Calculated properties

trigonal TiTa3Nb2C3 in P3m1, neutral Vac_C (site 3 of 3), supercell size: 36 atoms | HISS | electronic DOS in a window of about ±0.4 eV centered on the Fermi energy: 0.294 states/eV per atom
orthorhombic Ca4Cu3Al in Pmm2 | DFT-HSE06 | electronic DOS in a window of about ±0.4 eV centered on the Fermi energy: 0.536 states/eV per atom